Simulation summary

According to DD-RSH-CAM, a K-on-As substitution in As₂Se₃ in C2/m (on the 4i site with 3 Se neighbours at a mean 2.47 Å) has a shortest K–Se bond length, q = 0 of 3.09 Å, a distance of the K atom from the lattice site, charge 0 of 0.53 Å, a shortest K–Se bond length, q = -2 of 3.08 Å and a distance of the K atom from the lattice site, charge -2 of 0.77 Å.
According to r²SCAN+rVV10, a K-on-Pb substitution in rocksalt PbSe has a shortest K–Se bond length, q = -1 of 3.15 Å and a distance of the K atom from the lattice site, charge -1 of 0.00 Å.